Computed values

crystal, symmetry, case, functional, result, expt.
Rb2LiScF6, "Fm-3m, #225", -, HSE06, computed smallest direct gap 9.39 eV, -
lanthanum phosphide, "P6_3/mmc, #194", -, r2SCAN, enthalpy of formation -1.60 eV/atom, "LaP (NaCl type, Fm-3m): formation enthalpy = -72.2 kcal/mol"
Zn2(SO4)S, C2/m, -, r2SCAN, enthalpy of formation -1.37 eV/atom, -
SrNiN, "P4/mmm, #123", -, r2SCAN+rVV10, enthalpy of formation -0.67 eV/atom, -
K3BC2N2, "Cm, #8", -, r2SCAN, optical permittivity ε_opt 3.20; lowest optical phonon frequency at Γ 59 1/cm; max. Gamma-point phonon frequency (incl. LO/TO splitting) 1959 1/cm; total width of the hyperbolic bands 279 1/cm; lowest polar phonon frequency 59 1/cm, -
YNiC, P42/mmc, -, "PBEsol, quasi-harmonic to first order", "αa at 300 K (PBEsol) 4.0 ppm/°C; αb (300 K, PBEsol) 4.0 ppm/°C; CTE ∥ c at 300 K (PBEsol) 10.3 ppm/°C", -
CaAl2Ge2, "P-3m1, #164", element: Ge, "PBEsol, harmonic", one-dimensional root mean square displacement of germanium atoms at 298 K (PBEsol) 0.089 Å, -
Al2I3Br3, P31m, -, HSE06, computed smallest direct gap 3.04 eV, -
KFeZnAs2, I-4m2, -, HSE06, computed energy gap 0.68 eV, -
AgCrGeS4, "P2/m, #10", -, r2SCAN, D_calc 4.09 g cm⁻³; crystal binding energy relative to isolated atoms 3.69 eV/atom, -
sulvanite-type copper vanadium telluride, "P-43m, #215", "temperature: 300, bands: hse06, carriers: electrons, doping: 19", "AMSET without the carriers' screening of phonons (r2SCAN's bands fitted to HSE06's, with spin-orbit coupling)", thermoelectric power from AMSET for 10¹⁹ electrons/cm³ at 300 K -428 uV/K; AMSET power factor at 300 K and optimal electron doping 38.1 μW/(cm K²); maximum figure of merit zT under electron doping at 300 K using an assumed lattice thermal conductivity 0.74, -
NaTl3Se4, "Cccm, #66", -, r2SCAN+rVV10, enthalpy of formation -0.52 eV/atom, -
CrMn12Ni3Si26, "P1, #1", -, r2SCAN, enthalpy of formation -0.20 eV/atom, -
Cd2OF2, "I-42d, #122", -, r2SCAN+D4, enthalpy of formation -1.93 eV/atom, -
Rb3Lu2(AsO4)3, "C2, #5", -, "HSE06, on the structure from r2SCAN", optical dielectric constant ε∞ calculated with HSE06 2.91, -
Sb2(AsO4)(PO4), P21/m, -, "r2SCAN, averaged at 300 K", avg. mh* 1.07 mₑ, -
α-arsenic(III) telluride, -, -, r2SCAN, magnetic moment 0.00 μB/atom, -
bismuth telluride bromide, "P3m1, #156", -, r2SCAN+rVV10, "hole effective mass in the heaviest direction 0.93 mₑ; splitting between the top two valence bands at the VBM 0.68 eV; minimum CB to CB+1 separation ΔE_min around the CBM 0.78 eV; minimum splitting between the top two valence bands near the VBM 0.56 eV; largest effective mass of either carrier type along any direction 0.93 mₑ; max(m*_DOS,e, m*_DOS,h) 1.59 mₑ", -
Rb2GeI2Br2, "Fmm2, #42", -, DD-r2SCANH with spin-orbit coupling, computed energy gap 2.14 eV, -
NaSnSb, "P6_3mc, #186", -, optB88-vdW, volume per atom 33.1 Å^3/atom, -
LaAg2In, "Fm-3m, #225", -, r2SCAN, D_calc 8.35 g cm⁻³; energy relative to competing phases 16 meV atom⁻¹; crystal binding energy relative to isolated atoms 3.42 eV/atom; total density of states (TDOS) at EF 0.36 per eV per atom, -
CsZnNbTe4, "I-4, #82", -, r2SCAN, magnetic moment 0.00 μB/atom, -
NbMoH4, "P4/mmm, #123", -, r2SCAN, resistivity ρ at 300 K 19.4 μΩ cm, -
Ti5ON4, R-3m, -, linear response in r2SCAN, electron-phonon coupling constant λ 1.34, -